First-principles data

Crystal  Space group  System  Functional  Work function φ [eV]
Ti$_{3}$CuAl$_{2}$(001)  P2/m, no. 10  6.8 Å film  vdW-DF3-opt2  4.4